{"formula": "gallium niobate", "sg": "I-4, No. 82", "xc": "LDA+U", "remark": "doubtful", "hole effective mass (harmonic mean over directions) [m_e]": 3.191}
{"formula": "Cd4Zn3S7", "sg": "R3m", "xc": "Stillinger-Weber (force field)", "remark": "without LO-TO splitting", "ω_max(Γ) [cm-1]": 448}
{"formula": "V6CN5", "sg": "Amm2, No. 38", "xc": "hybrid DFT (HSE06)", "formation energy per atom [eV/atom]": -1.0}
{"formula": "Rb2MgZn2Se4", "sg": "C2/m, No. 12", "xc": "r²SCAN-L", "remark": "doubtful", "hole effective mass (harmonic mean over directions) [m_e]": 1.257}
{"formula": "VMo", "sg": "Cmmm, No. 65", "xc": "LDA (VWN)", "DOS near E_F (about ±0.2 eV) [states/eV per atom]": 0.868, "mean Fermi velocity ⟨v_F⟩ [10⁵ m/s]": 5.227, "ħω_p (directional average) [eV]": 7.421, "directionally averaged resistivity–mean free path product [10⁻¹⁶ Ω m²]": 6.049}
{"formula": "YScCu2O4", "sg": "P-3m1, No. 164", "xc": "DFT (r2SCAN)", "unit-cell edge length a [Å]": 3.381, "cell parameter along the c axis [Å]": 11.35, "crystallographic density D_x [g/cm3]": 4.804, "average nearest-neighbor distance ⟨d_NN⟩ [Å]": 1.911}
{"formula": "Ba3FeBi2O9", "sg": "P-3m1, No. 164", "case": "+2.25% shear strain between [11-20] and [1-100]", "xc": "HISS", "calculated band gap [eV]": 0.0}
{"formula": "Ga2Al2As3Sb", "sg": "C2, No. 5", "case": "-3% biaxial strain in the (001) plane, other dimensions held", "xc": "HISS", "remark": "without LO-TO splitting", "ω_max(Γ) [cm-1]": 398}
{"formula": "HgCdSeTe", "sg": "I212121", "xc": "hybrid DFT (HSE06)", "calculated min. direct gap [eV]": 0.562}
{"formula": "Ag2CdGeSeTe3", "sg": "Cm, No. 8", "xc": "B3PW91", "volume per atom [Å³ per atom]": 31}
{"formula": "Li2BaCaP2", "sg": "P-3m1, No. 164", "xc": "MS1", "hole effective mass (harmonic mean over directions) [m_e]": 0.297}
{"formula": "Ta5Co", "sg": "P2/m, No. 10", "xc": "DFT-PBEsol", "remark": "doubtful: it relaxed to a cell whose proportions differ from the given one's by over 8%", "DOS near E_F (about ±0.4 eV) [states/eV per atom]": 0.822, "spin polarization P close to the Fermi level [%]": 2.13, "max. Γ phonon freq. (computed cell) [cm-1]": 196.6, "largest single-site spin moment (m_max) [Bohr magnetons]": 0.683}